Calculated properties

Crystal & Space group & System & observed & Theory & Remark & Result \\
\hline
Sn$_{2}$AlTaO$_{6}$ & P4/mmm, No. 123 & - & - & DFT-PBE & doubtful: it includes the strain energy of another functional's geometry & ΔE$_{f}$ -2.09 eV atom⁻¹ \\
WN & I4/mmm, No. 139 & - & WN (hexagonal, P-6m2): density 15940 kg/m³, or 15.94 g/cm³ & PBE+D3(BJ) & - & calculated density 13.98 g cm⁻³; mean distance to the closest neighbouring atom 2.083 Å; lattice parameter a 2.825 Å; lattice parameter c 11.78 Å; average W-site bond length (4 nearest neighbors) 2.083 Å \\
ordered Sn$_{0.2}$Ge$_{0.1}$Si$_{0.7}$ & Cm, No. 8 & - & - & GFN1-xTB (tight binding) & - & volume 23.8 Å³ per atom \\
ordered Mg$_{0.5}$Hg$_{0.5}$Se & R3m, No. 160 & +1% biaxial strain in the (10-10) plane & - & DFT (LDA) & - & lattice parameter c 20.69 Å; calculated density 5.890 g cm⁻³; mean distance to the closest neighbouring atom 2.580 Å; shortest Hg–X distance (X in the first shell) 2.630 Å; longest center-to-vertex distance in the Hg coordination polyhedron 2.642 Å; ε$_{zz}$ (z normal to the (10-10) plane) -1.113 % \\
Co1 Ni1 Pt1 Si6 & I4mm, #107 & - & - & DFT-PBE & - & volume 14.1 Å³ per atom \\
ZnCo$_{2}$Ge & Fm-3m, No. 225 & on the lattice of FeCo2Ge & - & DFT-PBE & - & magnetization M 0.02 μB per atom \\
CdHgBe$_{3}$Se$_{5}$ & Imm2, No. 44 & +2.4% uniaxial strain along [100] & - & vdW-DF2 & doubtful: it includes the strain energy of another functional's geometry & energy relative to the unstrained structure 25.42 meV atom⁻¹ \\
WAsBr & - & 2D form, -0.5% biaxial strain in its plane & - & DFT-PBEsol & - & E$_{vac}$ − E$_{F}$ 4.45 eV \\